DFT results

When a (110)-oriented surface of orthorhombic La2RhSn4 (Amm2) (8.1 Å film) is calculated with PBEsol, the work function is 3.61 eV. When a (110)-oriented surface of tetragonal Pd4AuZn5 (P4/mmm) (8.1 Å film) is calculated with MS-B86bl, the work function is 4.47 eV. We ran HSE06 on a (100)-oriented surface of tetragonal BaAg2Sn2 (I4/mmm) (4.8 Å film) and found that its work function is 3.58 eV. We ran r2SCAN on a (0001)-oriented surface of hexagonal Au2Sn3 (P63/mmc) (19.7 Å film) and found that its work function is 4.33 eV. When the (101) surface of PdAg4Zn5 (P4/mmm) (9.1 Å film) is calculated with r2SCAN, the work function is 4.09 eV. We ran PBEsol on a (110)-oriented surface of tetragonal MnAgAl2 (P4/mmm) (9.8 Å film) and found that its work function is 4.68 eV. We ran PBEsol on a (110)-oriented surface of cubic MoAl (Fd-3m) (4.4 Å film) and found that its work function is 4.62 eV. We ran v2-sregTM on a two-dimensional structure of rhombohedral Hf2TaSe6 (R-3) (2 layers) and found that its work function is 5.02 eV. When a (001)-oriented surface of β-osmium tetraphosphide (4.7 Å film) is calculated with r2SCAN (remark: doubtful), the work function is 5.02 eV. We ran PBEsol on a (11-20)-oriented film of ordered Ba0.5Sr0.5CuSi (about 8 Å thick, with Cs for the outermost Ba) and found that its work function is 2.96 eV. When a (10-11)-oriented surface of rhombohedral Ta3In2Se6 (R32) (5.0 Å film) is calculated with vdW-DF3-opt1 (remark: doubtful), the work function is 4.52 eV. When a (010)-oriented film of TiMo3 (about 9 Å thick ({110} on the underlying cubic axes), with Nb for the outermost Ti) is calculated with r2SCAN, the work function is 4.57 eV.